Simulation summary

- 4H-SiC, Ag at the Si position, 4H polytype, charge +1, spin 1, on the hexagonal site of Si, about C1 symmetry, nucleus: Ag with 4 C at 2.12 to 2.15 Å, part of the defect, 2.14 Å from the atom with the most spin: r2SCAN on HSE06 geometries (remark: transition-metal guests' couplings missed their lab check; the orbital term is left out, and may be large) anisotropic ¹⁰⁷Ag hyperfine constant b (A∥ = a + 2b) 9.43 MHz